DFT results

When the surface reaction cyclo[CH(O)CHCH2CH2CHCH](ads) → cyclo[CH(O)CHCHCH2CHCH](ads) + H(ads) on Rh(100) is calculated with harmonic transition-state theory on r²SCAN+rVV10//rev-vdW-DF2 (remark: the same calculation in rev-vdW-DF2 missed its lab check on barriers), the log10(kf/s⁻¹) at 200 °C is 11.2, the log10(kf/s⁻¹) at 300 °C is 11.4, the log10(kf/s⁻¹) at 400 °C is 11.6 and the log10(k_rev/s⁻¹) at 300 °C, per site at unit coverages is 5.1.